DFT results

We ran r2SCAN+rVV10 on HfO₂:(La,V) in the polar Pca2₁ phase, on 6.25% and 6.25% of cation sites respectively (stress-free, one quasi-random Hf28La2V2O64 cell, single domain, axis 1 the long one and 3 along the polarization as counted from fluorite) (remark: not checked against measurements; uncertain, as one strain is very soft) and found that its piezoelectric charge constant d31 is -5.4 pm/V, its piezoelectric charge constant d32 is -1.6 pm/V, its piezoelectric charge constant d15 is 8.3 pm/V and its piezoelectric charge constant d24 is 11.7 pm/V.
When polar o-HfO₂ with 6.25% of the cations replaced by Na and 4.69% of the O sites left vacant as compensation (stress-free, one quasi-random Hf30Na2O61 cell, single domain, axis 1 the long one and 3 along the polarization as counted from fluorite) is calculated with DFT-HSE06 (remark: not checked against measurements; the polar phase is strongly distorted), the piezoelectric charge constant d31 is 4.3 pm/V, the piezoelectric charge constant d32 is -4.2 pm/V, the piezoelectric charge constant d15 is 3.6 pm/V and the piezoelectric charge constant d24 is 10.9 pm/V.